non-crystalline InGaZnO4, O atom (bonded to 1 In, 1 Ga and 2 Zn; 3.84 Å from the defect) at interstitial H (charge -1; as a hydroxyl; nearest metals Zn at 2.5 Å, Zn at 2.5 Å, Ga at 2.7 Å, In at 2.9 Å and Ga at 3.0 Å)
functional: r²SCAN
remark: such values missed their lab check; a learned potential made the glass; it may ionize in a larger cell; metals trap two of the electrons, and in HSE06 such forms are almost never as stable as charge +1
quadrupole coupling C_Q of ¹⁷O: -2.37 MHz
field-gradient asymmetry η: 0.80